First-principles data

Mg$_{3}$CdS$_{4}$ in R-3m, no. 166 by HSEsol => E$_{form}$ -1.38 eV atom⁻¹
CoF$_{4}$ in R-3, no. 148 by r²SCAN+U => E$_{form}$ -1.64 eV atom⁻¹
zircon-type YCrO$_{4}$ by r²SCAN => E$_{form}$ -2.83 eV atom⁻¹
KBrF6 in Fm-3m by PBE0 => E$_{form}$ -1.42 eV atom⁻¹
BiAuS$_{2}$ in R-3m, no. 166 by r²SCAN => E$_{form}$ -0.25 eV atom⁻¹
KLuNb$_{2}$O$_{7}$ in I-4m2, no. 119 by HSE06 => E$_{form}$ -2.88 eV atom⁻¹
KBi(SeO$_{4}$)$_{2}$ in R-3, no. 148 by r²SCAN => E$_{form}$ -1.10 eV atom⁻¹
Fe3V3Mo2O18 in P3 by r²SCAN+U => E$_{form}$ -2.00 eV atom⁻¹
HfAuAl in F-43m by r²SCAN+rVV10 => E$_{form}$ -0.58 eV atom⁻¹
NaPF6 in R-3 by r²SCAN => E$_{form}$ -2.93 eV atom⁻¹
GeO$_{2}$ in I-4, no. 82 by r²SCAN => E$_{form}$ -1.70 eV atom⁻¹; vs experiment: GeO2 (phase not stated): formation enthalpy = -580 kJ/mol (298 K)
SbSBr in Pmmn by r²SCAN+D4 => E$_{form}$ -0.41 eV atom⁻¹
NaTiF$_{4}$ in Pbcn, no. 60 by r²SCAN+U => E$_{form}$ -3.50 eV atom⁻¹
LuB$_{3}$O$_{6}$ in Cc, no. 9 by PBE => E$_{form}$ -2.61 eV atom⁻¹
In$_{2}$SeS in R3m, no. 160 by r²SCAN => E$_{form}$ -0.69 eV atom⁻¹
Sn$_{2}$TcO$_{6}$ in P4$_{2}$/mnm, no. 136 by r²SCAN => E$_{form}$ -1.78 eV atom⁻¹
Cr$_{2}$V$_{5}$O$_{8}$ in C2/m, no. 12 by r²SCAN+U => E$_{form}$ -2.20 eV atom⁻¹
Cs2PtTe2 in Immm by r²SCAN+rVV10 => E$_{form}$ -0.98 eV atom⁻¹
RbMgI$_{3}$ in Pm-3m, no. 221 by r²SCAN => E$_{form}$ -1.37 eV atom⁻¹
LiAg$_{3}$Te$_{2}$ in P2$_{1}$, no. 4 by PBE => E$_{form}$ -0.29 eV atom⁻¹
CuInTe2 in I-42d by PBE => E$_{form}$ -0.27 eV atom⁻¹; vs experiment: formation enthalpy = -107.1 kJ/mol
La4CuMn3O12 in P-1 by r²SCAN => E$_{form}$ -2.87 eV atom⁻¹
CoGeF8 in P21/c by r²SCAN+U => E$_{form}$ -2.13 eV atom⁻¹
CsPbBi in C222$_{1}$, no. 20 by r²SCAN => E$_{form}$ -0.43 eV atom⁻¹